Crystal & Case & Method & Nearest nonbonded approach of adsorbate Cl to surface C [angstrom] & Largest change in d(Si–Cl) from the free to the adsorbed molecule [angstrom] & Largest change in d(Si–H) from the free to the adsorbed molecule [angstrom] \\
\hline
SiH2Cl2/graphite(0001) & 0.77 intact molecules per nm² & r2SCAN+rVV10 & 3.54 & 0.002 & 0.001 \\